{"formula": "Ge", "sg": "Fd-3m", "case": "interstitial Cl at the 30° Shockley partial, Burgers vector 1/6⟨112⟩, line along ⟨110⟩, glide plane (111), core structure: glide set, with its core atoms paired along the line, one defect per 16.1 Å of line", "xc": "HSE06 on r²SCAN geometries", "remark": "the same calculation in r2SCAN missed its lab check in Si; an electronic state is unsure", "E_b to the dislocation (E_b > 0 attractive), E_F − E_VBM = 0.11 eV [eV]": 1.73, "E_b to the dislocation (E_b > 0 attractive), E_F − E_VBM = 0.61 eV [eV]": 2.73}
{"formula": "the reaction CH3C(CH3)C(CH3)CH3* → CH3C(CH2)C(CH3)CH3* + H* on Ru(0001)", "xc": "r²SCAN+rVV10//rev-vdW-DF2", "remark": "the same calculation in rev-vdW-DF2 missed its lab check", "forward barrier E_a,fwd, referenced to the adsorbed reactant [eV]": 0.22, "apparent activation energy relative to the gas-phase reactant [eV]": -1.36}
{"formula": "reaction 2 Ni(EtCp)2(g) + 1/2 Si2Cl6(g) + 7/2 H2(g) → Ni2Si(s) + 4 EtCpH(g) + 3 HCl(g)", "case": "EtCpH: 1-ethylcyclopentadiene", "xc": "optB88-vdW//rev-vdW-DF2", "remark": "this method missed its lab check, putting depositions too far uphill", "reaction energy without zero-point or thermal corrections [eV]": -0.91, "thermodynamic driving force as ΔG of reaction at 200 °C, each gas at 1 bar [eV]": -1.63, "thermodynamic driving force as ΔG of reaction at 300 °C, each gas at 1 bar [eV]": -1.83, "thermodynamic driving force as ΔG of reaction at 400 °C, each gas at 1 bar [eV]": -2.02}
{"formula": "TiO2/GeO2 superlattice (rutile phase, (110) stacking)", "case": "1 and 3 cation planes in turn, stress-free, space group Pmm2, the ideal rutile cell's axes a ≤ b", "xc": "PBEsol", "remark": "not checked against measurements", "cell parameter a [Å]": 4.479, "b-axis lattice constant [Å]": 4.479, "unit cell parameter c [Å]": 2.892, "cell volume per formula unit [Å3]": 29.01}
{"formula": "wurtzite GaN", "sg": "P63mc", "case": "Na on Ga's site, in its lowest form at each charge", "xc": "DD-r²SCAN", "remark": "not checked against measurements", "relaxation volume in charge state -1 with the Fermi level at the valence band maximum [Å3]": 8.3, "relaxation volume of the defect with charge -1, electron chemical potential at the CBM [Å3]": 2.2, "dE_f/dε_∥ ((001) biaxial strain, tension positive, charge state -1, E_F = E_VBM) [meV/%]": -142, "minimum ∂E_form/∂ε over orientations, uniaxial tension along [100] with lateral relaxation, charge state -1, Fermi level at E_v [meV/%]": -63, "max. dE_f/dε over orientations (uniaxial stress ∥ [100], tensile ε > 0, q = -1, E_F = E_VBM) [meV/%]": -41}
{"formula": "gas-phase EI fragmentation HCOOH + e⁻ → [O2CH]⁺ (rearrangement ion) + H + 2e⁻", "case": "parent molecule: formic acid", "xc": "r²SCAN-D4//ωB97X-D3(BJ)", "thermochemical threshold at 0 K [eV]": 12.19}
{"formula": "interstitial hydrogen in amorphous gallium zinc oxide (Ga:Zn = 2:1)", "case": "168-atom sample no. 4", "xc": "r2SCAN", "remark": "a learned potential made the glass; not checked against measurements", "all-O-site mean energy relative to the global minimum found, q = +1 [eV]": 1.00, "SD of the energy over all O sites, q = +1 [eV]": 0.41}
{"formula": "perovskite SrZrO3", "case": "(001) film at 0% biaxial strain, space group Pnma, pseudocubic axes a ≤ b", "xc": "LDA", "remark": "the same calculation in r2SCAN+rVV10 missed its lab check; r2SCAN+rVV10 missed a lab check of how strain shifts anatase's soft mode", "soft TO mode frequency for E ∥ a [cm-1]": 153, "soft-mode frequency ω_s in the b direction [cm-1]": 113, "soft-mode frequency ω_s in the c direction [cm-1]": 194, "Δε_soft/ε_ion along a": 0.16, "relative contribution of the soft mode to the lattice dielectric constant along b": 0.29, "ratio of the soft-mode dielectric strength to the ionic permittivity along c": 0.21}
{"formula": "C–O bond scission in cyclo[CH(O)CHCHCHCH]* to give C5H5* and O* on Ir(111)", "xc": "harmonic transition-state theory on optB88-vdW//rev-vdW-DF2", "remark": "the same calculation in rev-vdW-DF2 missed its lab check on barriers", "decadic logarithm of the forward rate coefficient in s⁻¹ at 200 °C": 2.5, "decadic logarithm of the forward rate coefficient in s⁻¹ at 300 °C": 4.4, "decadic logarithm of the forward rate coefficient in s⁻¹ at 400 °C": 5.7, "log10 of the reverse rate constant in s⁻¹ at 300 °C, per site at unit coverages": 0.3}
{"formula": "gas-phase ion-pair formation e⁻ + HfI(NMe2) → HfI⁺ + NMe2⁻ + e⁻", "xc": "ωB97M-V//ωB97X-D3(BJ)", "remark": "not checked against measurements; spin-contaminated", "thermochemical threshold at 0 K [eV]": 10.49}
{"formula": "bulk Ga2O3 crystal", "sg": "C2/m", "case": "etch reaction 1/2 Ga2O3(s) + 3 HCl(g) + TMEDA(g) → GaCl3(TMEDA)(g) + 1.5 H2O(g) (TMEDA = tetramethylethylenediamine)", "xc": "r²SCAN+rVV10", "overall energy of reaction per atom etched [eV]": -1.64}
{"formula": "gaseous IrCp(CO)(NMe3)", "case": "name: carbonyl(cyclopentadienyl)(trimethylamine)iridium", "xc": "r²SCAN-D4//ωB97X-D3(BJ)", "remark": "not checked against measurements", "vertical IE [eV]": 6.00, "adiabatic ionization energy (AIE) [eV]": 5.88, "adiabatic electron affinity (anion is a weakly bound complex of fragments) [eV]": 0.30, "vertical detachment energy (VDE) of the anion as a loosely bound fragment complex [eV]": 1.83}
{"formula": "bare Cu(111) surface", "case": "tricarbonyl(trimethylenemethane)ruthenium adsorbed on a full inhibitor layer of benzotriazole (bound by benzotriazole → C6H4N3* + ½ H2; 4.7 per nm²), less one molecule per cell,, 1.48 nm² cell, gas at 10 Pa", "xc": "transition-state theory on optB88-vdW//r²SCAN+rVV10", "remark": "not checked against measurements; with estimated vibrations", "log10(θ) at adsorption-desorption equilibrium for the intact molecule, 250 °C, reactions ignored": -7.4}
{"formula": "gas-phase dissociative electron attachment e⁻ + InMe2(NHtBu) → InMe2⁻ + NHtBu", "xc": "PBE0-D3(BJ)//ωB97X-D3(BJ)", "remark": "not checked against measurements", "thermochemical threshold at 0 K [eV]": 1.70}
{"formula": "bare (001) surface of monoclinic HfO2", "case": "F atom (in F5W; bonded to W, and to Hf of the surface; F-W 2.12 Å, F-surface Hf 2.10 Å) of reacted WF6 (split into F5OW (with O from the slab, on Hf) and F (on Hf)), coverage 0.95 per nm²", "xc": "r²SCAN ΔSCF on r²SCAN+rVV10 geometries", "remark": "its lab check passed, but had no case like this; the surface is metastable, as it has a lower form; other products may be lower", "F 1s core-electron binding energy (CEBE) from the adsorbate-free substrate's vacuum level on a scale anchored to one measured line [eV]": 691.64}
{"formula": "non-crystalline In–Ga–Zn oxide with [In]:[Ga]:[Zn] = 4:2:3", "case": "nearest metal to an H on metal at an O vacancy holding one H (charge -1; with two electrons trapped on metals)", "xc": "LAK on r²SCAN geometries", "remark": "such values missed their lab check; a learned potential made the glass; most sites may ionize in a larger cell; most sites are probably less stable than at charge +1", "site-averaged magnitude of the ⁶⁷Zn NMR quadrupolar coupling C_Q (5 such Zn sites) [MHz]": 20.8, "lower end of the range of ⁶⁷Zn C_Q magnitudes across 5 sites occupied by zinc [MHz]": 15.1, "⁶⁷Zn C_Q magnitude (max of 5 Zn sites) [MHz]": 26.3, "standard deviation (1σ) of the magnitude of the ⁶⁷Zn quadrupolar coupling constant C_Q over 5 Zn sites [MHz]": 4.8}
{"formula": "sinoite (disilicon dinitride oxide)", "case": "nitrogen monovacancy neighboring the hydrogen interstitial (V_N–H_i), charge -2", "xc": "r2SCAN", "Bader charge on a single N atom at 2.7 Å from the defect centre [e]": -2.32, "Bader charge on a single Si atom at 2.8 Å from the defect centre [e]": 3.12, "Bader charge on a single N atom at 3.0 Å from the defect centre [e]": -2.25, "Bader charge on a single O atom at 3.1 Å from the defect centre [e]": -1.64, "avg. Bader charge (2 N sites, 3.3 Å from defect center) [e]": -2.30, "Bader charge on a single O atom at 3.3 Å from the defect centre [e]": -1.66}
{"formula": "gas-phase reaction HfCl4(NH2Me) → HfCl4 + MeNH2", "xc": "a collision-limit estimate on CCSD(T)//PBE0-D3(BJ)", "remark": "not checked against measurements", "log10 of the upper-bound first-order rate constant (s⁻¹) in the high-pressure limit at 200 °C": 5.7, "log10 of the upper-bound first-order rate constant (s⁻¹) in the high-pressure limit at 300 °C": 7.8, "log10 of the upper-bound first-order rate constant (s⁻¹) in the high-pressure limit at 400 °C": 9.2}
{"formula": "first saddle point on the reaction path for Y–O bond rupture by H3PO4 in water-solvated Y(OH)F(H2O)-OY(OH)2(H2O) (cluster model for Y2O3)", "case": "3 further explicit waters, etchant at 1 mol/L, a path on which the metal first binds the new group; at this point: Y-O forms", "xc": "B3LYP-D4/C-PCM", "Y–O distance to the leaving group [Å]": 2.253, "abs(ν_imag) [cm-1]": 73, "Y···O distance for the bond being formed [Å]": 3.235, "angle between the forming bond and the leaving-group bond [degrees]": 79}
{"formula": "aluminum nitride", "sg": "P6_3mc", "case": "wurtzite structure, in tension along [0001], other stresses relaxed", "xc": "HSE06 on r²SCAN geometries", "remark": "the same calculation in r2SCAN missed its lab check", "tensile σ_ideal (estimated at r2SCAN ε_peak) [GPa]": 42.6}
{"formula": "pair of neutral N and Al atoms in vacuum", "case": "lowest electronic state found, classical scattering by the repulsive part of the potential, by centre-of-mass energy", "xc": "scalar-relativistic PBE0", "remark": "not checked against measurements", "momentum-transport cross section for collisions at 100 eV [Å²]": 1.84, "momentum-transport cross section for collisions at 300 eV [Å²]": 0.920, "momentum-transport cross section for collisions at 1000 eV [Å²]": 0.391, "momentum-transport cross section for collisions at 3000 eV [Å²]": 0.145}
{"formula": "h-BN-like Al0.67Sc0.33N with 12.5% Hf and 4.17% compensating vacancies on the cation sublattice, constrained to be planar", "case": "stress-free, one quasi-random Al24Sc16Hf6N48 cell", "xc": "r²SCAN+rVV10", "ECN(Al)": 4.3, "mean bond length around Al [Å]": 1.973, "ECN(Sc)": 4.7, "mean bond length around Sc [Å]": 2.122, "ECN(Hf)": 4.8, "mean bond length around Hf [Å]": 2.093}
{"formula": "non-crystalline In–Ga–Zn oxide with [In]:[Ga]:[Zn] = 3:2:1", "case": "In atom (bonded to 6 O; 3.61 Å from the defect) at interstitial H (charge +1; as a hydroxyl; nearest metals In at 2.5 Å, In at 2.7 Å, In at 2.7 Å, In at 2.9 Å and Ga at 2.9 Å)", "xc": "HSE06 on r²SCAN geometries", "remark": "such values missed their lab check, which had only other elements; a learned potential made the glass", "¹¹⁵In quadrupole coupling C_Q (eQV_zz/h) [MHz]": -50}
{"formula": "V3B4", "sg": "Immm", "case": "r2SCAN structure, axes a < b < c", "xc": "r2SCAN", "areal ballistic conductance for transport normal to the (111) plane [×10¹⁵ S/m²]": 0.805}